At the r²SCAN+rVV10 level, the Ca2SiO4(010)/CaNb2O6(100) interface shows a work of separation of 1.78 J/m², a shortest distance across of 2.23 Å and an interface dipole of 1.33 eV.